First-principles data

HISS predicts that H_i defect in amorphous In-Ga-Zn oxide, cation ratio In:Ga:Zn = 2:2:1 (S8 (168-atom structural model)) (remark: a learned potential made the glass; the activation energy is too high, to judge by measurements) has a long-range Em from the lowest-energy site in the +1 charge state of 1.10 eV.

DD-PBE0 gives H_i defect in amorphous In-Ga-Sn oxide, cation ratio In:Ga:Sn = 4:1:1 (S5 (155-atom structural model)) (remark: a learned potential made the glass; the activation energy is too high, to judge by measurements on In-Ga-Zn oxides) a long-range Em from the lowest-energy site in the +1 charge state of 1.43 eV.